VP in No. 109 by r2SCAN → bulk modulus 186 GPa
Mg₂ZnCdSeTe₃ in No. 6 by MACE-MPA-0 (machine-learned potential) → bulk modulus 38 GPa
LaMo₂SiGeC in No. 99 by PET-OMat-S (machine-learned potential) → bulk modulus 152 GPa
HfNb3O6 in R-3 by PET-OMat-S (machine-learned potential) → bulk modulus 142 GPa
CaZn₂Ga in No. 166, using the CaCu₂Ga cell parameters by PET-OMAD-S (machine-learned potential) → bulk modulus 66 GPa
Nb₃ZnIn₂ in No. 123 by PBEsol → bulk modulus 150 GPa
Y2TiAu6 in P6/mmm by MACE-MPA-0 (machine-learned potential) → bulk modulus 98 GPa
Mo₃Au₂ in No. 139 by r2SCAN → bulk modulus 193 GPa
MoFeIr2 in P4/mmm by PBEsol → bulk modulus 346 GPa
MoPt2-type VPt₂ by PET-OMat-S (machine-learned potential) → bulk modulus 233 GPa
Ta2WSiC4 in P3m1 by PET-OMAD-S (machine-learned potential) → bulk modulus 225 GPa
KYNiCl₆ in No. 149 by PET-OMat-S (machine-learned potential) → bulk modulus 17 GPa
Mg₅PbSSe₅ in No. 146 by PET-OMAD-S (machine-learned potential) → bulk modulus 40 GPa
Rh₃Al₃Si in No. 166 by PBEsol → bulk modulus 184 GPa
Ti₂WAl₂ in No. 12 by EAM (force field) (remark: doubtful: it relaxed to a cell whose proportions differ from the given one's by over 8%) → bulk modulus 88 GPa
MgTiBr₆ in No. 148 by SevenNet-l3i5 (machine-learned potential) → bulk modulus 20 GPa